First-principles data

Within HSE06, of the electrons alone, at long wavelengths, the thorium hafnium oxide ThHf$_{2}$O$_{6}$ [P2$_{1}$/c, no. 14] is found to have a birefringence of 0.079 and a refractive index of 2.070. Within r²SCAN, TlAsTeO6 [P-31c] is found to have a shear modulus of 31 GPa and a Young's modulus of 80 GPa. Ga2AlN3 [Imm2] was studied in HSE06, where its formation energy equals -0.86 eV per atom. the sodium chromium fluoride NaCrF$_{6}$ [Pnma, no. 62] was studied in r2SCAN+U+rVV10, where its bulk modulus equals 29 GPa. Pb$_{4}$ZnBeSi$_{4}$O$_{14}$ [P$\bar{4}$, no. 81] was studied in r²SCAN, where its bulk modulus equals 93 GPa. Cs3Ta2As4O12Cl [P-1] was studied in HSE06, where its theoretical least direct gap equals 4.52 eV and its theoretical band gap with spin-orbit coupling equals 4.44 eV. BeAl$_{6}$As$_{4}$Se$_{4}$ [F$\bar{4}$3m, no. 216] was studied in r2SCAN+rVV10, where its bulk modulus equals 66 GPa. Within r2SCAN+U, the calcium manganese oxide CaMnO$_{4}$ [I4$_{1}$/amd, no. 141] is found to have a theoretical least direct gap of 0.41 eV. orthorhombic CoSe2 [Pnnm] was studied in r²SCAN, where its shear modulus equals 52 GPa and its Young's modulus equals 133 GPa. Within r2SCAN+rVV10, NaTa$_{7}$Ge$_{7}$Sb$_{7}$ [P4/nmm, no. 129] is found to have a formation energy of -0.23 eV per atom. CdSb$_{2}$O$_{4}$ [P4$_{2}$/mbc, no. 135] was studied in HSE06, where its volume equals 18.2 Å³ per atom. In experiments on MgGeO3 (phase not stated), the formation enthalpy is -1208.3 kJ/mol (298 K). ilmenite-type MgGeO3 [R-3] was studied in HSE06+D3, where its formation energy equals -2.31 eV per atom. K3BiS4 [I-43m] was studied in HSE06, where its theoretical band gap equals 2.16 eV. K$_{3}$Ba$_{70}$(BO$_{3}$)$_{24}$P$_{23}$ [P$\bar{3}$, no. 147] was studied in r²SCAN, where its formation energy equals -2.46 eV per atom. the PtGeTe (100) surface [P2$_{1}$3, no. 198] was studied in r²SCAN, where its surface energy equals 0.83 J/m². the ZnAl$_{2}$SiAs$_{4}$ (100) surface [I$\bar{4}$, no. 82] (slab: large) was studied in the study of adsorption in HSE06+D4 (starting from r2SCAN's structures), where its adsorption energy of CO by HSE06+D4 equals -0.74 eV. Within r2SCAN+rVV10, (NH4)2Cd(NH3)2(C2O4)Cl2 [P-1] is found to have a formation energy of -0.78 eV per atom. the magnesium titanium selenide Mg$_{6}$TiSe$_{8}$ [Fm$\bar{3}$m, no. 225] was studied in r2SCAN+rVV10, where its theoretical band gap equals 1.02 eV. Within r²SCAN, the (20$\bar{1}$) surface plane of scandium titanium nickel silicide ScTiNiSi$_{2}$ [C2/m, no. 12] (spin-unpolarized) is found to have a surface energy of 1.50 J/m². Within r2SCAN+U with 0 eV on Mn, the manganese vanadium oxide MnV$_{2}$O$_{7}$ [Pa$\bar{3}$, no. 205] (element: O, u: Mn 0) is found to have an energy of a vacancy of O in a face of 0.37 eV. Tb$_{2}$OSeF$_{2}$ [P6$_{3}$/m, no. 176] was studied in HSE06 (remark: 4f levels left out), where its theoretical band gap equals 3.83 eV. Ag2MgO4 [I41/amd] was studied in HSE06, where its theoretical band gap equals 2.25 eV. Within r²SCAN, the rhodium germanide RhGe$_{2}$ [Cmcm, no. 63] is found to have a formation energy of -0.06 eV per atom. Within r2SCAN+rVV10, BaAc2S4 [I-42d] is found to have a net magnetic moment of 0.00 μB per atom.